MACE-MPA-0 (machine-learned potential) run on La2Te2BrCl in #26, superlattice with a 1 + 1 repeat finished: Debye temperature (elastic) = 222.6 K
PET-OMat-S (machine-learned potential) run on MnFeNi2 in I4/mmm finished: Debye temperature (elastic) = 426.3 K
MACE-MPA-0 (machine-learned potential) run on CdHg2Zn3Se3S3 in #8, superlattice with a 1 + 1 repeat finished: Debye temperature (elastic) = 203.3 K
PET-MAD-S 1.6 (machine-learned potential) run on Cd3ZnS2Te2 in #6 finished: Debye temperature (elastic) = 193.8 K
PET-OMat-S+D3(BJ) (machine-learned potential) run on Cs2V2I3Br3 in #187, superlattice with a 1 + 1 repeat finished: Debye temperature (elastic) = 120.7 K
PET-MAD-S 1.6 (machine-learned potential) run on TiTaWVC2 in #6, superlattice with a 1 + 1 repeat finished: Debye temperature (elastic) = 449.2 K
SevenNet-0 (machine-learned potential) run on InAlO3 in #8 finished: Debye temperature (elastic) = 362.9 K
GGA-PBE run on PtAs2 in #15 finished: Debye temperature (elastic) = 275.0 K [measured: PtAs2 (Pa-3): Debye temperature = 325 K (approximate)]
PET-OMAD-S (machine-learned potential) run on Ti2NbVSi3Pd in Pmm2, 1 + 1 superlattice (remark: doubtful: it relaxed to a cell whose proportions differ from the given one's by over 8%) finished: Debye temperature (elastic) = 422.0 K
PET-OMat-S (machine-learned potential) run on ordered Mo3Si0.5Ge0.5 in #200, superlattice with a 1 + 1 repeat finished: Debye temperature (elastic) = 475.8 K
PET-MAD-S 1.6 (machine-learned potential) run on ZrTaGe2Si2 in #5, superlattice with a 1 + 1 repeat finished: Debye temperature (elastic) = 448.6 K
PET-OMat-S (machine-learned potential) run on TaCrP2 in #44 finished: Debye temperature (elastic) = 406.8 K
PET-MAD-S 1.6 (machine-learned potential) run on Y2Ag2MgSn in P3m1, 1 + 1 superlattice finished: Debye temperature (elastic) = 242.7 K
PET-OMat-S (machine-learned potential) run on HfCoNi in #74, superlattice with a 1 + 1 repeat finished: Debye temperature (elastic) = 344.4 K
GGA-PBEsol run on SnGeSi4 in #51, superlattice with a 2 + 2 repeat (remark: doubtful) finished: Debye temperature (elastic) = 422.8 K
GFN1-xTB (tight binding) run on Pb3CdTe2Se2 in #8, superlattice with a 1 + 1 repeat finished: Debye temperature (elastic) = 198.0 K